Computed values

lanthanum scandium silicide (LaScSi) (I4/mmm) was studied in r²SCAN, where its bulk modulus K equals 65 GPa. LaSb$_{3}$Te$_{6}$ (P2$_{1}$/m) was studied in r²SCAN+rVV10, where its bulk modulus K equals 29 GPa. Within r²SCAN+U, MnCuTeO$_{6}$ (Pc) is found to have a bulk modulus K of 196 GPa. Within r²SCAN, Zn2VO4 (P4122) is found to have a bulk modulus K of 180 GPa. Within r²SCAN, intermetallic Mn$_{3}$Pt$_{7}$ (Cmmm) is found to have a bulk modulus K of 213 GPa. SrFe2Si2 (I4/mmm) was studied in r²SCAN, where its bulk modulus K equals 76 GPa. strontium iridium oxide (Sr$_{2}$Ir$_{3}$O$_{8}$) (C2/m) was studied in r²SCAN, where its bulk modulus K equals 129 GPa. Within r²SCAN, NdFe2Ge2 (I4/mmm) is found to have a bulk modulus K of 107 GPa. Zn4BeS5 (I-4) was studied in r²SCAN+rVV10, where its bulk modulus K equals 85 GPa. Within r²SCAN, K2NiF4-type CrSr$_{2}$O$_{4}$ is found to have a bulk modulus K of 143 GPa. Within r²SCAN+U, AgFe2Mo3O12 (P-1) is found to have a bulk modulus K of 51 GPa. In experiments on Fe0.8Ni0.2 (alloy, ε (hcp), P63/mmc), the bulk modulus is 171.8 GPa (high-pressure phase, extrapolated to zero pressure, diamond-anvil XRD). intermetallic Fe$_{4}$Ni (Fmmm) was studied in r²SCAN, where its bulk modulus K equals 181 GPa. Within r²SCAN, barium yttrium oxide (BaY$_{2}$O$_{2}$) (I4/mmm) is found to have a bulk modulus K of 35 GPa. Within r²SCAN, lithium boron nitride (P2$_{1}$/c) is found to have a bulk modulus K of 66 GPa. Within r²SCAN+rVV10, barium titanium sulfide (Ba$_{2}$TiS$_{4}$) (Pnma) is found to have a bulk modulus K of 39 GPa. stannite-type HgCu$_{2}$SiTe$_{4}$ was studied in r²SCAN+rVV10, where its bulk modulus K equals 57 GPa.